Computed values

compound, symmetry, case, functional, remark, result
Ag5Zn, "P4/mmm, no. 123", -, PET-OMAD-S (machine-learned potential), without LO-TO splitting, highest zone-center phonon 184 cm-1
TiTaN2, "Pmn21, no. 31", lattice fixed to that of TaWN2, HSE12s+SOC, -, density of states within about 0.2 eV of the Fermi level 0.396 states/eV per atom
α-ThSi2-type LaSi2, -, -, GAM, doubtful: it relaxed to a cell whose proportions differ from the given one's by over 8%, lowest optical phonon at the zone centre (negative if imaginary) 117.6 cm⁻¹
Ti2MgCaO6, "R3, no. 146", -, rigid-ion Morse (force field), -, transverse speed of sound in a polycrystal 4.375 km/s; elastic Debye temperature 644.6 K